An N atom (in C11H24N3Zr; bonded to H, 2 C and Zr; donating an H bond to O) of reacted ZrCp(NMe2)3 (turned into C11H24N3Zr (with H from the slab, on O)) on Al2O3 (amorphous, 7.2 surface OH per nm²) (areal coverage of 0.45 per square nanometer) was studied in HSE06 ΔSCF on r2SCAN+rVV10 geometries (remark: not checked against measurements; one small patch, and a learned potential made the glass; the surface is metastable, as it has a lower form; other products may be lower), where its N 1s BE shift relative to the average over 3 N atoms with 2 C and one Zr neighbor in free ZrCp(NMe2)3 molecules equals 2.09 eV.

H in place of one Ti atom 0.4 Å below the Si/Ti-terminated TiSi(210) surface (axes b < c < a, H sits at the side of the vacancy, whose formation is included) was studied in rev-vdW-DF2, where its H height above the topmost atoms of the clean surface equals 0.48 Å, its deviation of the hydrogen atom from the regular lattice position equals 2.11 Å, its closest hydrogen–silicon contact distance equals 1.59 Å, its closest hydrogen–titanium contact distance equals 2.03 Å, its net charge on hydrogen (Bader partitioning) equals -0.61 e and its maximum atomic displacement d_max in the host equals 0.23 Å.

A pair of substitutional Cu and P atoms on the Mo sublattice of cubic Mo (molybdenum) (space group Im-3m, No. 229) (108-site cell, d_pair = 3.29 Å, site-to-site distance 3.15 Å, 4 host neighbors in common) was studied in DFT (r2SCAN), where its shortest phosphorus-molybdenum distance equals 2.69 Å and its offset Δr(P) from the lattice site equals 0.00 Å.

Within ωB97X-D3(BJ), the reactant complex of the gas-phase abstraction Rh(EtCp)(cod) + CH3 → Rh(cyclo[C(CH2CH2)CHCHCHCH])(cod) + CH4 (doublet; cod: 1,5-cyclooctadiene) is found to have a relative entropy at 298 K and 1 bar (vs. separated reactants) of -95.8 J/(mol K), a Hirshfeld charge of the first reactant fragment of -0.02 e and an excess of spin-up over spin-down electrons on the first reactant's atoms of 0.04.

Within a mean-field microkinetic model on rev-vdW-DF2 (worse than guessing on published processes), thermal CoSi2 ALD on Si-terminated CoSi2(111) with CoCl2(tmeda) as the cobalt precursor and SiH2Cl2 as the subsequent co-reactant (doses: 10 Pa for 2 s then 100 Pa for 10 s, with 5 s purges, tmeda: tetramethylethylenediamine) (remark: this model missed its lab check; growth from the precursor alone may be false; the precursor already loosens a ligand as it lands; the model has no sink for the precursor's carbon, so any that stays limits growth; some by-products' volatility is assumed; saturation is unsure, as dense layers rebuild the surface; self-limited growth; the amount may depend on the film's assumed reach) is found to have a net growth per cycle (GPC) of Co at 400 °C of 20 atoms/nm² and a net growth per cycle (GPC) of Si at 400 °C of 40 atoms/nm².

Within optB88-vdW//rev-vdW-DF2, the reaction Ni(iPr-amd)2* → Ni(CH3CH(CH3)NC(CH3)NC(CH3)CH3)(iPr-amd)* + H* on Al/Ni-terminated NiAl(110) precovered with 0.6 iPr-amd per nm² (1.64 nm² cell, iPr-amd: N,N'-diisopropylacetamidinate) (remark: the same calculation in rev-vdW-DF2 missed its lab check on clean surfaces' barriers; any barrier to entering the layer is left out) is found to have an apparent activation energy relative to the gas-phase reactant of -0.62 eV.

AlH2Cp adsorbed on Al-terminated D023-ZrAl3(110) was studied in RPBE//rev-vdW-DF2 (remark: the same calculation in rev-vdW-DF2 missed its lab check on binding energies), where its harmonic Gibbs free energy of adsorption at 10 Pa and 200 °C equals -0.17 eV, its harmonic Gibbs free energy of adsorption at 10 Pa and 300 °C equals 0.11 eV and its harmonic Gibbs free energy of adsorption at 10 Pa and 400 °C equals 0.39 eV.

Within DFT (r2SCAN), an O atom (bonded to 3 Ga; 3.05 Å from the defect) at an O vacancy holding one H (charge +1; as H on metal; the missing O was bonded to 4 Ga; nearest metals Ga at 1.9 Å, Ga at 2.2 Å, Ga at 2.3 Å, Ga at 2.5 Å and Ga at 3.3 Å) in amorphous In-Ga oxide (In:Ga = 1:5) (remark: such values missed their lab check; a learned potential made the glass; the sign means little, as η is near 1) is found to have an oxygen-17 quadrupolar coupling C_Q of -5.04 MHz and an EFG asymmetry parameter η of 0.91.

Within r2SCAN on HSE06 geometries, C on B's site next to C on N's site in h-BN (space group P63/mmc) (at the measured lattice, charge -1, spin 1/2, about C2v symmetry, nucleus: B with 3 N at 1.44 to 1.46 Å, 4.35 Å from the atom with the most spin) is found to have a ¹¹B quadrupolar coupling constant CQ of 3.62 MHz and a spin density integrated over the atom's Voronoi cell of 0.015 electrons.

rock-salt MgO with 1 Li on Mg sites and 1 F on O sites in a 16-formula-unit supercell (lowest-energy config. found, stress = 0, SG I4mm) was studied in r2SCAN+rVV10 (remark: not checked against measurements), where its O contribution to the valence band maximum equals 0.97, its Mg weight at the conduction band minimum (CBM) equals 0.48 and its O weight at the conduction band minimum (CBM) equals 0.47.

Within r2SCAN+rVV10, Hf0.5Zr0.5O2:Er (Pca2₁, 6.25% cation-site substitution, 1.56% of O sites vacant for charge balance) ((001) epitaxial film, +2% biaxial strain, alloy modeled by one Hf15Zr15Er2O63 SQS, polarization reversal of 32 formula units along the lowest path found without constraints) (remark: 4f levels left out) is found to have a transition-state cell volume normalized per cation site of 34.92 Å3 and a calculated band-gap energy (at the transition state) of 3.87 eV.

Within ωB97M-V/SMD//B3LYP-D4, the aqueous cleavage of the Si-O bond of Si(OH)2-O in the ring Si(OH)2O(Si(OH)2O) (a cluster model of strained SiO2) by H3PO4 (1 M etchant, 3 more waters treated explicitly, associative channel) (remark: this method missed its lab check) is found to have a contribution of the gas-phase electronic energy to Δ‡G at T = 25 °C of 12.7 kJ/mol, a ΔΔG‡_solv (continuum model, 25 °C) of 6.8 kJ/mol, a ΔZPE‡ at 25 °C of -4.9 kJ/mol, a thermal enthalpy contribution to the Gibbs free energy of activation at 25 °C of -3.7 kJ/mol and an entropic contribution (−TΔS‡) to the Gibbs free energy of activation at 25 °C of 9.4 kJ/mol.

The point defect K_W in cubic W (tungsten) (space group Im-3m, No. 229) was studied in PBEsol on r2SCAN geometries (remark: not checked against measurements), where its E_sol(K) vs. bulk K equals 7.11 eV.

Within r2SCAN ΔSCF on r2SCAN+rVV10 geometries, a surface Zn atom (bonded to 4 O; 1.3 Å below the adsorbate-free surface's top heavy atom; Zn-O 1.98 to 2.10 Å) beside the adsorbed product of the step OH* + AcOH → OAc* + H2O on hydroxylated wurtzite ZnO(0001), with 5.6 bridging OH per nm² (coverage 0.92 per nm²) (remark: the slab has an unscreened polarization field; the product may have lower forms) is found to have a final-state (screening) contribution to the Zn 2p3/2 binding energy shift from the substrate line of 0.22 eV.

a single Co adatom on one layer of pseudomorphic Pd on Cu(100) was studied in DFT (PBEsol) (remark: the same calculation in r2SCAN+rVV10 missed its lab check on metal adatoms; the adatom is partly embedded, or the surface buckles under it; the added element's arrangement is assumed), where its adsorption energy referenced to the isolated gas-phase atom (negative if bound) equals -4.260 eV.

diamond (Fd-3m) with Al on 3.12% of the C sites (5.5×10²¹ cm⁻³) (periodic array of neutral dopants, at the undoped r2SCAN lattice, no spin-orbit coupling) was studied in TASK on r2SCAN geometries (remark: not checked against measurements), where its ΔE on doping of the lowest split VBM level equals -1.670 eV, its spectral weight w of the lowest-lying state split from the VB edge equals 24 %, its energy shift upon doping of the second-lowest component of the split valence band maximum equals 0.832 eV and its spectral weight w of the second-lowest-lying state split from the VB edge equals 70 %.

HCOOH* → CHOH* + O* on Rh(211) precovered with 5.6 Cl/nm² (supercell area of 1.07 nm²) was studied in harmonic transition-state theory on r2SCAN+rVV10//rev-vdW-DF2 (remark: the same calculation in rev-vdW-DF2 missed its lab check on clean surfaces' barriers; the barrier may be too high, as the path starts above the reactants' lowest state; the slab's lower magnetic state isn't used), where its base-10 logarithm of the forward reaction rate constant in s⁻¹ at 200 °C equals -4.8, its base-10 logarithm of the forward reaction rate constant in s⁻¹ at 300 °C equals -1.9, its base-10 logarithm of the forward reaction rate constant in s⁻¹ at 400 °C equals 0.2, its log10 of the reverse rate constant in s⁻¹ at 300 °C, per site at unit coverages equals 4.1 and its common logarithm of the reaction probability per surface collision from the gas phase at 300 °C, layer blocking not included equals -12.2.

Within r2SCAN+rVV10, P42/nmc tetragonal ZrO2 containing 12.5% scandium and 6.25% tungsten on the metal sites (stress-free, Zr26Sc4W2O64 SQS supercell, one configuration) (remark: not checked against measurements) is found to have a one third of the trace of the optical dielectric tensor of 5.11.

an Al self-adatom on Al(111) with 25 at.% W in the outermost layer was studied in transition-state theory on r2SCAN+rVV10 (remark: not checked against measurements; the added element's arrangement is assumed; the prefactor is assumed, and may be tenfold off), where its per-path rate constant for adatom exchange with a surface atom at 25 °C equals 1.8e+10 s⁻¹, its per-path rate constant for adatom exchange with a surface atom at 100 °C equals 5.4e+10 s⁻¹ and its per-path rate constant for adatom exchange with a surface atom at 250 °C equals 1.8e+11 s⁻¹.

Within r2SCAN on HSE06 geometries, the W_Hf-Al_Zr complex in ordered Hf0.5Zr0.5O2 (space group Pc, No. 7) (polar orthorhombic phase, Hf and Zr in alternate (001) planes, charge -2, spin 3/2, about C1 symmetry, nucleus: Al with 6 O at 1.87 to 2.08 Å, part of the defect, 3.62 Å from the atom with the most spin) is found to have an aluminum-27 nuclear quadrupole coupling eQV_zz/h of -3.54 MHz and a spin density integrated over the atom's Voronoi cell of 0.010 electrons.

A free-standing (111) slab, 1.13 nm thick, of cubic Pt (platinum) (space group Fm-3m, No. 225) (slab of 5 atomic layers, ordered O adlayer (7.5 atoms/nm²) on the top surface) was studied in r2SCAN on rescaled PBEsol geometries (remark: not checked against measurements), where its adsorption energy per O atom relative to ½ O2 (negative = bound, no ZPE) equals -1.06 eV.

Within DFT (r2SCAN), the point defect Rh_Si in 4H-silicon carbide (4H polytype, +1 charge state, Si site with 4 C neighbors at 1.89–1.90 Å) (remark: such values missed their lab check) is found to have a carbon 1s initial-state core-level shift (CLS) in binding energy with respect to the pristine crystal, for the one atom with the lower value among 2 inequivalent types 2.0 Å from the center of the defect of 1.25 eV, an initial-state ΔEB(C 1s) w.r.t. perfect crystal (avg. of 3 atoms at r = 2.0 Å from defect center, higher-valued of 2 site types at this r) of 1.34 eV, an initial-state ΔBE(C 1s) vs. defect-free crystal (single atom at r = 3.6 Å from defect center) of 0.39 eV and a mean initial-state C 1s binding energy shift of 2 atoms at 4.7 Å from the defect centre, relative to the pristine crystal of 0.41 eV.

Within r2SCAN on HSE06 geometries, the H_i-Ca_Hf complex in baddeleyite-type hafnium oxide (charge 0, spin 1/2, about C1 symmetry, nucleus: Hf with 7 O at 2.04 to 2.24 Å, 3.45 Å from the atom with the most spin, mean of 2 alike) (remark: this charge is never the stable one) is found to have a spin density integrated over the atom's Voronoi cell of -0.004 electrons.

Sb diffusion via vacancies in hexagonal NbSi2 (niobium disilicide) (space group P6222, No. 180) (substituting for Si, as a complex with a vacant Si site) was studied in PBEsol on r2SCAN geometries (remark: not checked against measurements; activation energies built on it missed their lab check), where its migration barrier in all three dimensions equals 1.21 eV and its peak energy of the highest impurity–vacancy exchange step, measured from the most strongly bound impurity–vacancy pair equals 0.84 eV.